Simulation summary

compound  system  theory  remark  result
Cl-covered Si₀.₅Ge₀.₅(100)-(2×1) in which both atoms of every dimer carry one Cl each  methylsilane adsorbed, 1.22 nm² supercell  rev-vdW-DF2//r²SCAN+rVV10  not checked against measurements; one random arrangement of the alloy  adsorption energy for molecular (undissociated) adsorption, negative if favorable -0.18 eV
reaction MoH2Cp2* → MoHCp2* + H* on Mo(110) precovered with 11.4 NH per nm²  surface cell area 1.75 nm²  optB88-vdW//rev-vdW-DF2  the same calculation in rev-vdW-DF2 missed its lab check on clean surfaces' barriers; it binds differently on the clean surface  change in apparent activation energy relative to the clean surface, both measured from the gas phase 4.91 eV